Computed values

compound & symmetry & case & functional & mean nearest-neighbour (NN) spacing [Å] & mean V-site bond distance (CN = 3) [Å] \\
\hline
V$_6$CN$_2$ & P$\bar{3}$1m & on the lattice of Ta6CN2 & DFT-r2SCAN & 2.128 & 2.144 \\